Computed values

NbVO₅ (Pmn2₁) was studied in r2SCAN+rVV10 (remark: doubtful: it includes the strain energy of another functional's geometry), where its enthalpy of mixing ΔH_mix from the Pmmn end members V₂O₅ and Nb₂O₅ equals 19.04 meV atom⁻¹.
NbV₃O₁₀ (Pm) was studied in r2SCAN+rVV10 (remark: doubtful: it includes the strain energy of another functional's geometry), where its enthalpy of mixing ΔH_mix from the Pmmn end members V₂O₅ and Nb₂O₅ equals 13.99 meV atom⁻¹.